DFT results

Crystal & Space group & Case & Method & Remark & Result \\
\hline
α-cristobalite SiO2(101) with 4.9 single silanols per nm² & - & band of the bend of OH bonded to Si (mixed with the Si-O stretch of OH bonded to Si; the 2nd highest in wavenumber of 3 such; one mode per cell) at the reacting site before the step Zr-O-H* + HfCl4 → Zr-O-HfCl3* + HCl (earlier: ZrCl4 binds at O-H and loses Cl as HCl, then H2O replaces the grafted group's Cl with OH, releasing HCl (three times)), 1.6 nm² cell & rev-vdW-DF2 & such values missed their lab check in r2SCAN+rVV10 & harmonic vibrational wavenumber ν̃ 978 1/cm \\
h-BN-like AlN with 6.25% Zr and 2.08% compensating vacancies on the cation sublattice, constrained to be planar & - & epitaxially strained to the (0001) plane of the wurtzite phase at 0% biaxial strain, single Al44Zr3N48 SQS & r2SCAN+rVV10 & - & volume per cation site 19.06 Å³; unit-cell c/a ratio 1.410; mean in-plane stress (tensile positive) -28.5 GPa \\
a-InGaO (In:Ga = 1:5) & - & O atom (neighbours Ga at 1.85 Å (which has 4 O), Ga at 1.87 Å (5 O), Ga at 1.93 Å (5 O)), melt-quench model no. 3, without defects & r2SCAN ΔSCF & not checked against measurements; a learned potential made the glass & ΔE_B(O 1s) with respect to the pristine-film O average 0.09 eV \\
CH2CHCHCH(ads) → CHCHCHCH(ads) + H(ads) on HfN(100) with mixed Hf/N termination & - & - & harmonic transition-state theory on rev-vdW-DF2 & this method missed its lab check on barriers & log10 of the rate constant of the forward reaction in s⁻¹ at 200 °C 2.9; log10 of the rate constant of the forward reaction in s⁻¹ at 300 °C 4.6; log10 of the rate constant of the forward reaction in s⁻¹ at 400 °C 5.9; log₁₀(k_−1/s⁻¹), reverse step, per site with θ = 1 for each reacting adsorbate, T = 300 °C 5.7 \\
wurtzite GaN & - & rhodium substitutional on gallium, charge +1, spin 1/2, about C1 symmetry, nucleus: Ga with 4 N at 1.93 to 1.99 Å, 3.24 Å from the atom with the most spin & DD-PBE0 on HSE06 geometries & the isotropic part lacks core polarization & gallium-69 contact hyperfine constant 30.2 MHz; dipolar hyperfine coupling T(⁶⁹Ga) (A∥ = A_iso + 2T) 2.05 MHz \\
monoclinic ZrO2 & P21/c, No. 14 & magnesium substitutional on zirconium next to a nitrogen substitutional on oxygen, charge +3, at a 3-fold site of O, C1 symmetry, local vibrational mode: the 2nd highest of 3, mainly a stretch of O-N & r2SCAN meta-GGA & - & fraction of the mode's kinetic energy localized on the defect's N atom 0.62; fraction of the mode's kinetic energy on one O atom 1.27 Å from the defect N atom 0.29; fraction of the mode's kinetic energy on one O atom 1.26 Å from the defect N atom 0.07 \\
homogeneous gas-phase silylation step Mo(CH2CHCH2)4 + SiH4 → Mo(CH2CHCH2)3(SiH3) + CH3CHCH2 & - & - & PW6B95-D3(BJ)//ωB97X-D3(BJ) & not checked against measurements & heat of reaction ΔH at 298 K 6.3 kJ/mol \\
amorphous 1:1:4 indium-gallium-zinc oxide & - & O atom (bonded to 1 Ga and 2 Zn; 3.04 Å from the defect) at an O vacancy (charge +2; the missing O was bonded to 1 In and 2 Zn; nearest metals Zn at 1.9 Å, Zn at 2.2 Å, Zn at 2.6 Å, In at 3.0 Å and In at 3.4 Å) & LAK on r2SCAN geometries & such values missed their lab check; a learned potential made the glass & ¹⁷O C_Q 4.25 MHz \\
dissociation of cyclic CH(SiCl3)CHCHCHCH* into (Cp)* + SiCl3* on Si/Ti-terminated Ti5Si3(0001) & - & - & harmonic transition-state theory on optB88-vdW//rev-vdW-DF2 & the same calculation in rev-vdW-DF2 missed its lab check on barriers; the program warned about an electronic state; only an estimate, as no saddle converged; further bonds break past the saddle & log10 of the rate constant of the forward reaction in s⁻¹ at 200 °C 10.6; log10 of the rate constant of the forward reaction in s⁻¹ at 300 °C 11.2; log10 of the rate constant of the forward reaction in s⁻¹ at 400 °C 11.6; log₁₀(k_−1/s⁻¹), reverse step, per site with θ = 1 for each reacting adsorbate, T = 300 °C -10.5; log10 of the reaction probability per gas-surface collision at 300 °C 0.0 \\
Ge(100)-(2×1), with one Cl on each dimer atom, after adsorbing 18.8 O per nm² & - & reaction H2O(g) → O(surface) + H2(g), 1.28 nm² cell & HSE06//r2SCAN+rVV10 & r2SCAN+rVV10 missed its lab check on metals; a rebuilt layer, which a real surface needn't reach & average reaction energy from zero to this coverage 0.24 eV \\
amorphous In-Zn oxide (In:Zn = 1:2) & - & In atom (neighbours O at 2.10, 2.10, 2.12, 2.23 and 2.24 Å; nearest metal Zn at 2.98 Å; 2.97 Å from the defect) at an O vacancy (charge +2; the missing O was bonded to 2 In and 2 Zn; nearest metals Zn at 2.2 Å, Zn at 2.7 Å, In at 2.8 Å, In at 3.0 Å and Zn at 3.1 Å) & LAK on r2SCAN geometries & such values missed their lab check, which had only other elements; a learned potential made the glass & ¹¹⁵In C_Q 311 MHz; EFG asymmetry parameter η 0.65 \\
beta-Si3N4 & P63/m, No. 176 & carbon substitutional on silicon, total magnetic moment 1 μB for q = +1 and 0 μB for q = 0 & r2SCAN meta-GGA & one charge would lose its carrier to a band; such energies were too low in their lab check & vertical emission energy for radiative electron capture at charge state +1 3.51 eV; vertical absorption energy for exciting a valence band electron to the defect at charge +1 1.48 eV \\
the reaction Ru(CH2CHCHCH2)(CO)3(g) + 3/8 (CH3)3CNH2(g) → Ru(s) + 11/8 CH2CHCHCH2(g) + 3/8 CH3CCH(g) + 3/2 CO2(g) + 3/8 HCN(g) & - & - & ωB97M(2) with measured sublimation enthalpies & the same calculation in ωB97M-V missed its lab check & Δ_rH(298 K) 1.75 eV \\
H_i in a-In-Sn-Zn-O (In:Sn:Zn = 1:1:1) & - & mean over samples, Fermi level at the conduction band minimum, against ½H2 & HSE06 (relaxed in HSE06) & a learned potential made the glass; not checked against measurements & defect formation energy at the lowest-energy site, q = +1 -1.44 eV; defect formation energy at the lowest-energy site (q = -1, only the hydride counted for q = -1) 0.94 eV \\
Si (Fd-3m) substitutionally doped with 1.5×10²¹ cm⁻³ Zn (3.12 at.%) & - & without spin-orbit coupling, periodic arrangement of neutral dopant atoms, undoped bulk r2SCAN cell dimensions & TASK on r2SCAN geometries & not checked against measurements & doping-induced valence band edge shift (aligned at the host cores) 0.486 eV; spectral weight retained by the valence band edge 78 %; Zn-projected weight of the valence-band edge 11 %; doping-induced conduction band edge shift (aligned at the host cores) 0.190 eV; Bloch spectral weight of the CB edge 97 %; fraction of the conduction band edge state on zinc 2.5 % \\
cubic GaP & - & cadmium substitutional on gallium next to a cadmium substitutional on gallium, energetically preferred configuration in each charge state & DD-r2SCAN & the pair may not be bound; not checked against measurements & minimum principal component of the elastic dipole tensor, charge state -2, Fermi level at the valence band maximum (positive for expansion) 9.8 eV; intermediate principal component of the defect elastic dipole in charge state -2, Fermi energy at the valence-band maximum, positive for a defect that expands the host 10.6 eV; largest eigenvalue of the defect force-dipole tensor at charge -2, with the Fermi level at the valence band edge (positive when the defect expands the lattice) 11.2 eV \\